Q: What does rev-vdW-DF2 give for the elementary step cyclo[CCH(O)CH2CH2CHCHCH2CH2]* → cyclo[CCH(O)CH2CH2CCHCH2CH2]* + H* on the Rh(100) surface (remark: this method missed its lab check)?
A: The forward barrier E_a,fwd, referenced to the adsorbed reactant is 0.26 eV.